Simulation summary

## LiAlW2Si3N8 (Pmma)
HSE06 results
calculated lowest direct bandgap: 2.72 eV
calculated SOC-corrected band gap: 2.60 eV